{"compound": "antiperovskite Sr3PbO", "space_group": "#221", "system": "+1% biaxial strain parallel to (110)", "method": "vdW-DF2", "remark": "without LO-TO splitting", "highest-frequency Γ mode without LO–TO splitting [cm⁻¹]": 224}
{"compound": "hexagonal PtIr2Cu3", "space_group": "#187", "system": "+2.25% biaxial (0001) strain at constant perpendicular cell length", "method": "hybrid DFT (HSE06)", "remark": "without LO-TO splitting", "highest-frequency Γ mode without LO–TO splitting [cm⁻¹]": 211}
{"compound": "orthorhombic Mg2Cu3In", "space_group": "#65", "method": "DFT (r2SCAN)", "remark": "without LO-TO splitting", "highest-frequency Γ mode without LO–TO splitting [cm⁻¹]": 291}
{"compound": "orthorhombic TiVC", "space_group": "#31", "method": "PET-OMAD-S (machine-learned potential)", "remark": "without LO-TO splitting", "highest-frequency Γ mode without LO–TO splitting [cm⁻¹]": 702}
{"compound": "monoclinic aluminum vanadate", "space_group": "#13", "method": "DFT-PBEsol", "remark": "without LO-TO splitting", "highest-frequency Γ mode without LO–TO splitting [cm⁻¹]": 835}
{"compound": "rhombohedral MgAl2TiO6", "space_group": "#146", "system": "-3.6% strain along [0001], no Poisson relaxation", "method": "rigid-ion Morse (force field)", "remark": "without LO-TO splitting", "highest-frequency Γ mode without LO–TO splitting [cm⁻¹]": 896}
{"compound": "rhombohedral CaIn2P2", "space_group": "#166", "method": "PET-OMAD-S (machine-learned potential)", "remark": "without LO-TO splitting", "highest-frequency Γ mode without LO–TO splitting [cm⁻¹]": 277}
{"compound": "tetragonal CaSn2S3", "space_group": "#139", "method": "DFT (r2SCAN)", "remark": "without LO-TO splitting", "highest-frequency Γ mode without LO–TO splitting [cm⁻¹]": 222}
{"compound": "tetragonal ScPdCuGe2", "space_group": "#119", "method": "hybrid DFT (HSE06)", "remark": "without LO-TO splitting", "highest-frequency Γ mode without LO–TO splitting [cm⁻¹]": 305}
{"compound": "Sb2Se2Te", "space_group": "R-3m", "system": "+4.5% shear strain between [11-20] and [0001]", "method": "MACE-MPA-0+D3(BJ) (machine-learned potential)", "remark": "without LO-TO splitting", "highest-frequency Γ mode without LO–TO splitting [cm⁻¹]": 199}
{"compound": "NaSr2AcTe2Se2", "space_group": "P2/m", "system": "+2% uniaxial strain along [010]", "method": "DFT (r2SCAN)", "remark": "without LO-TO splitting", "highest-frequency Γ mode without LO–TO splitting [cm⁻¹]": 170}
{"compound": "wurtzite-derived Zn2PN3", "system": "+2% [100] uniaxial strain", "method": "DFT (r2SCAN)", "remark": "without LO-TO splitting", "highest-frequency Γ mode without LO–TO splitting [cm⁻¹]": 976}